First-principles data

We ran RPBE ΔSCF on r²SCAN+rVV10 geometries on a surface Mo atom (bonded to 2 O and 10 Mo, and to C of the adsorbate; 1.1 Å below the adsorbate-free surface's top heavy atom) beside reacted ZnEt2 (split into C2H5Zn (on Mo) and C2H5 (on Mo)) on Mo(110)-(2×1)-O (θ = 1/2, 3-fold hollow sites) (coverage = 0.89/nm2) (remark: its lab check passed, but had no case like this; other products may be lower) and found that its Mo 3d5/2 core-level binding energy (CLBE, Fermi-level reference, aligned to one measured peak) is 228.32 eV and its Mo 3d5/2 relative binding energy (substrate line set to zero) is 0.43 eV.